Calculated properties

Within GGA-PBEsol, an isolated sheet of CdGeI6 (in-plane strain: +0.8%, biaxial) is found to have an energy difference ΔE with respect to the unstrained lattice of 0.411 meV per atom and an avg. in-plane σ2D (tension > 0) of 0.173 N/m. SrFe2HfO6 (space group R3) (+2% biaxial strain in the (0001) plane) was studied in r²SCAN, where its magnetization M equals 0.00 Bohr magnetons per atom. O6Pb2Ti (space group C222) was studied in GGA-PBEsol, where its theoretical density equals 4.349 g/cc, its average nearest-neighbor distance equals 1.911 Å, its cell length a equals 6.193 Å, its unit cell dimension b equals 10.42 Å, its unit-cell parameter c equals 6.608 Å and its mean distance d_avg of the 4 nearest atoms from the Pb site equals 2.050 Å. Within GGA-PBEsol, NbSi4Ti2Zr (space group Cmmm) is found to have a DOS near EF (about ±0.2 eV) of 0.575 states/eV per atom.